DFT results

Zr5AgIn4 [P4/mmm], Hg substituting for In (site 1 of 2), 1 in 16 / SOGGA11 / DOS near EF (about ±0.4 eV): 0.688 states/eV per atom
NaZr2AsTe2 [R-3m, No. 166] / PBEsol / DOS near EF (about ±0.4 eV): 0.305 states/eV per atom
HfTi2TaN4 [P3m1] / r2SCAN / DOS near EF (about ±0.4 eV): 0.365 states/eV per atom
Ba2Ir3O9 [I23], Fe substituting for Ir, 1 in 6 / LDA / DOS near EF (about ±0.4 eV): 0.601 states/eV per atom / spin polarisation in the vicinity of the Fermi level: -4.24 % / net magnetic moment of the simulation cell (spin only): 2.156 μB / maximum local spin moment: 1.983 μB
PbO2 [Pnma] / HSE06 / DOS near EF (about ±0.4 eV): 0.104 states/eV per atom
InCu3O2 [Ibam, No. 72], Cu_In⁰ center, 36-atom cell / PBEsol / DOS near EF (about ±0.4 eV): 0.148 states/eV per atom
Cs2HgF5 [P4/mmm, No. 123], Vac_F⁰ center (6-fold site), 32-atom cell / LDA / DOS near EF (about ±0.4 eV): 0.391 states/eV per atom
Ga2Al [P4/mmm, No. 123], Ge_Ga center, 1 in 36 / HSE06 / DOS near EF (about ±0.4 eV): 0.347 states/eV per atom
AuInCr4S8 [F-43m, No. 216] / PBEsol (remark: doubtful: the moment doesn't fit the electron count, so bands are partly filled on this k-mesh) / DOS near EF (about ±0.4 eV): 0.275 states/eV per atom / spin polarisation in the vicinity of the Fermi level: 81.12 % / maximum local spin moment: 2.750 μB
PdAu4In2 [Cmmm, No. 65] / r2SCAN / DOS near EF (about ±0.4 eV): 0.355 states/eV per atom
NbNi14Zn [P4/mmm, No. 123] / optB88-vdW / DOS near EF (about ±0.4 eV): 1.363 states/eV per atom / spin polarisation in the vicinity of the Fermi level: -37.31 % / maximum local spin moment: 0.671 μB
Hf3InN [Cmcm] / HSE06 / DOS near EF (about ±0.4 eV): 0.377 states/eV per atom
CsRbRuCl4Br2 [I-4m2, No. 119] / LDA / DOS near EF (about ±0.4 eV): 0.502 states/eV per atom / spin polarisation in the vicinity of the Fermi level: -60.90 % / maximum local spin moment: 1.348 μB / formation energy referenced to the I4/mmm phases of Rb2RuCl4Br2 and Cs2RuCl4Br2: 2.751 meV/atom
V2Te [P4/nmm, No. 129], Se_Te center, 1 in 8 / vdW-DF2 / DOS near EF (about ±0.4 eV): 0.943 states/eV per atom
ZrPd2Sb [P63/mmc, No. 194], Ga_Sb center, 1 in 8 / r2SCAN / DOS near EF (about ±0.4 eV): 0.509 states/eV per atom
In4SbSe3 [I4/mmm, No. 139], Vac_Se⁰ center (site 1 of 2), 32-atom cell / PBEsol / DOS near EF (about ±0.4 eV): 0.309 states/eV per atom